We ran r2SCAN meta-GGA on an O atom (bonded to 3 In; 2.50 Å from the defect) at an O vacancy (charge 0; the missing O was bonded to 3 In and 1 Ga; nearest metals In at 1.7 Å, In at 2.2 Å, Ga at 2.2 Å, In at 2.3 Å and Ga at 3.5 Å) in InGaZnO4 in the amorphous state (remark: such values missed their lab check; a learned potential made the glass; it may ionize in a larger cell) and found that its electric quadrupole coupling constant C_Q of the O-17 nucleus is 6.10 MHz and its η (EFG) is 0.20.